- Si₀.₅Ge₀.₅(100) with each dimer bearing OH at its Si end and H at its Ge end, on alternating sides from dimer to dimer along the row, band of the Ge-H stretch of GeH bonded to three Si (one mode per cell) at the reacting site after the step O-H* + HfCl4 → O-HfCl3* + HCl, slab model with a cell area of 1.2 nm²: DFT (PBEsol) (remark: one random arrangement of the alloy; the product may have lower forms) harmonic frequency 2030 cm^-1
- cubic boron monoarsenide, Ti at the B position, overall spin moment 0 μB when the defect charge is +1, 1 μB when it is 0, metastable arrangement when it is +1: r2SCAN meta-GGA (remark: such values missed their lab check) spectral width of the emission at T = 0 K (e⁻ capture, initial q = +1) 0.08 eV, spectral width of the emission at T = 0 K (h⁺ capture, initial q = 0) 0.08 eV
- otherwise unpassivated GaAs(110) surface, reaction C2H5* + H* → C2H6(g) (recombinative desorption) at two top atoms that face each other across a trough (Ga-C2H5 and As-H), 1.35 nm² simulation cell: HSE06-D3(BJ)//r²SCAN+rVV10 (remark: r2SCAN+rVV10 missed its lab check on barriers) activation energy barrier (Ea) 1.09 eV, reverse reaction barrier relative to the adsorbed product state 1.91 eV
- Si substituting for Al at the Σ5 (210)[001] symmetric tilt grain boundary in CsCl-type NiAl, 1.36 solute atoms per nm²: PBEsol + Landauer transport (remark: the same calculation in r2SCAN missed its lab check on pure metals' clean boundaries; may not be converged) increase in resistance-area product over the clean boundary 0.030 fΩ m², resistance-area product 0.813 fΩ m², R̄ 45.4 %, areal Landauer conductance 0.5584 ×10¹⁵ S/m²